Calculated properties

PBEsol predicts that the band of the bend of OH bonded to Ta (mixed with the antisymmetric Ta-O stretch of OH bonded to Ta; the 3rd highest in wavenumber of 3 such; one mode per cell) at the reacting site before the step Ta-O-H* + HfCl4 → Ta-O-HfCl3* + HCl (earlier: TaCl5 binds at O-H and loses Cl as HCl, then H2O replaces the grafted group's Cl with OH, releasing HCl (four times)) on α-cristobalite SiO2(101) with 4.9 single silanols per nm² (1.6 nm² cell) (remark: such values missed their lab check in r2SCAN+rVV10) has a harmonic vibrational frequency of 524 cm^-1.